We ran r2SCAN meta-GGA on orthorhombic LiAgMg$_{2}$F$_{6}$ (Immm) and found that its V/N is 11.1 Å³/atom. We ran r²SCAN+rVV10 on cubic Cs$_{2}$AgCuCl$_{6}$ (Fm-3m) and found that its formation energy is -1.44 eV per atom. When tetragonal Fe$_{2}$Ir (P4/nmm) is calculated with r2SCAN meta-GGA, the total magnetic moment per atom is 2.33 μ_B/atom. We ran r2SCAN meta-GGA on orthorhombic La$_{5}$Ni$_{2}$Al$_{3}$ (Cmcm) and found that its formation energy is -0.42 eV per atom. We ran HSE06 hybrid DFT on SrCu2ZnO4 (I4mm) and found that its total magnetic moment per atom is 0.00 μ_B/atom. We ran r²SCAN+rVV10 on Ba3B4O8Cl2 (P2/c) and found that its total magnetic moment per atom is 0.00 μ_B/atom. When CsLiMn2Sb2 (P4mm) is calculated with r²SCAN+rVV10, the largest site-resolved magnetic moment is 4.09 μ_B, the magnetization is 0.00 T and the energy of the lowest non-ferromagnetic order relative to the ferromagnetic state is -305 meV per magnetic atom. When NiAuF6 (P-1) is calculated with r²SCAN+U, the V/N is 12.5 Å³/atom. We ran GGA-PBE on monoclinic Li$_{7}$Si$_{2}$ (C2/m) and found that its mass density is 1.28 g/cm^3, its atomization energy per atom is 2.45 eV per atom and its DOS(E$_{F}$) is 0.27 per eV per atom. In experiments on Li7Si2 (Pbam), the density is 1.292 g/cm³. When tetragonal CsMnCl$_{4}$ (P4/mbm) is calculated with r²SCAN+U fit to orders, the width of the magnon spectrum from mapping the energies of magnetic orders onto a spin model is 130 meV, the paramagnetic Curie temperature θ$_{p}$ by total-energy mapping of magnetic orders is 504 K and the MFA antiferromagnetic transition temperature T_N by energy-mapping analysis is 504 K. We ran r²SCAN+rVV10 on triclinic Ru$_{2}$Br$_{3}$Cl$_{12}$ (P-1) and found that its formation energy is -0.49 eV per atom. We ran r2SCAN meta-GGA on CsPb3O6 (P-31m) and found that its formation energy is -1.08 eV per atom.